Computed values

Calculations on the VAl$_5$ (10$\bar{1}$0) surface in P6$_3$22 (slab thickness = 12.6 Å) with r2SCAN+D3(BJ) (remark: doubtful) yield a near-Fermi-level density of states (DOS, window half-width ≈ 0.2 eV) of 0.391 states/eV per atom, a DOS spin polarization near E$_F$ of -4.31 % and a maximum local spin moment of 2.490 μB.

Calculations on the Hf$_2$ZrNbN$_4$ (11$\bar{2}$0) surface in P$\bar{6}$m2 (slab thickness = 7.7 Å) with HSE06 yield a near-Fermi-level density of states (DOS, window half-width ≈ 0.2 eV) of 0.262 states/eV per atom.

With PBEsol, we obtain for the SrSnS$_2$ (001) surface in P2$_1$/m (slab thickness = 11.8 Å) a γ$_{surf}$ of 0.38 J m⁻².

With PBEsol, we obtain for the (100) surface of CaMn4Ge6 in I-42m (9.5 Å film) a γ$_{surf}$ of 1.59 J m⁻².

Calculations on Pb substituting for Bi in La6Bi2AsTe3 in P-1 (1 in 6) with PBEsol yield a substitutional energy of 0.87 eV.

With LDA, we obtain for $\mathrm{V_{La}}^{0}$ (site 1 of 2) in NaLa$_2$TaO$_6$ in R3 (calculated in a cell of 30 atoms) (remark: doubtful: the cell, or its vacuum, may be too small for this result) a maximum local spin moment of 0.810 μB.

With HSE12, we obtain for AgCu$_3$ in P4/mmm a near-Fermi-level density of states (DOS, window half-width ≈ 0.2 eV) of 0.215 states/eV per atom.

Calculations on the ZrTaC$_2$ (100) surface in P4/nmm (slab thickness = 8.0 Å) with r2SCAN+SOC yield a near-Fermi-level density of states (DOS, window half-width ≈ 0.2 eV) of 0.286 states/eV per atom.

With GAM, we obtain for the TiNbRu$_2$ (110) surface in P4/mmm (slab thickness = 4.3 Å) a work function Φ of 4.16 eV.

Calculations on the La$_2$AgSi (010) surface in P2$_1$/m (slab thickness = 8.8 Å) with r2SCAN+rVV10 yield a γ$_{surf}$ of 1.11 J m⁻².

Calculations on $\mathrm{Fe_{Ru}}$ in MgLa$_4$Ru in F$\bar{4}$3m (substituted fraction x = 1/4) with r2SCANh yield a calculated occupied-unoccupied gap of 0.000 eV.

With r2SCAN+D3(BJ), we obtain for a 2D sheet of BiSbSe$_3$ (remark: doubtful) an EA of 4.94 eV.